First-principles data

AuBa2In3 (Cm, #8), +3% biaxial strain parallel to (001), zero out-of-plane strain
functional: optB86b-vdW
density of electronic states g(E) within roughly 0.2 eV on either side of the Fermi level: 0.659 states/eV per atom